Simulation summary

When Mo2Si4TaTi (Pmm2) is calculated with vdW-DF3-opt1 (remark: doubtful: it includes the strain energy of another functional's geometry), the E_f is -0.32 eV per atom.

We ran rVV10 on ordered InAs0.5P0.5 (P4/mmm) (sheared by +2.25% between the [001] and [110] axes) (remark: doubtful: the k-mesh, or the interpolation on it, may be too coarse) and found that its energy relative to the unstrained structure is 0.728 meV atom⁻¹ and its τ_shear is 0.487 GPa.